compound & symmetry & theory & result \\
\hline
CaIr$_3$Sn$_2$ & P6/mmm, No. 191 & r²SCAN & magnitude of the Ir quadrupole coupling constant 184 MHz; highest Ir NQR frequency 92.4 MHz \\
Sc$_3$Au$_3$Sb$_4$ & I-43d, No. 220 & r²SCAN & magnitude of the Au quadrupole coupling constant 27.5 MHz; highest Au NQR frequency 13.8 MHz \\
CaAu$_2$SnSe$_4$ & I222, No. 23 & r2SCAN+rVV10 & magnitude of the Au quadrupole coupling constant 584 MHz; highest Au NQR frequency 292 MHz \\
RbAuBr4 & P21/c & r2SCAN+rVV10 & magnitude of the Au quadrupole coupling constant 66.3 MHz; highest Au NQR frequency 35.0 MHz \\
La6RuAu5 & Immm & r²SCAN & magnitude of the Ru quadrupole coupling constant 4.41 MHz; highest Ru NQR frequency 1.28 MHz \\
NaAu$_3$Ge & Pa-3, No. 205 & r²SCAN & magnitude of the Au quadrupole coupling constant 244 MHz; highest Au NQR frequency 124 MHz \\
Cu$_3$Ir$_4$O$_{12}$ & Im-3, No. 204 & r2SCAN+U & magnitude of the Ir quadrupole coupling constant 228 MHz; highest Ir NQR frequency 114 MHz \\
TlAgHg$_2$Cl$_6$ & C2/c, No. 15 & r2SCAN+rVV10 & magnitude of the Hg quadrupole coupling constant 420 MHz; highest Hg NQR frequency 211 MHz \\
Rb$_2$Au$_2$Se$_3$ & C2/c, No. 15 & r2SCAN+rVV10 & magnitude of the Au quadrupole coupling constant 667 MHz; highest Au NQR frequency 334 MHz \\
SrLa2YIr & P4/mmm & r²SCAN & magnitude of the La quadrupole coupling constant 44.8 MHz; highest La NQR frequency 9.39 MHz; EFG tensor eigenvalue V$_{zz}$ for Ir -27.6 ×10²¹ V/m²; electric field gradient asymmetry η at the iridium nucleus 0.00 \\
SrIrZn$_2$ & Cmcm, No. 63 & r²SCAN & magnitude of the Ir quadrupole coupling constant 186 MHz; highest Ir NQR frequency 93.5 MHz \\
K$_2$HgZn$_2$H$_6$ & P-1, No. 2 & r²SCAN & magnitude of the Hg quadrupole coupling constant 55.4 MHz; highest Hg NQR frequency 28.5 MHz \\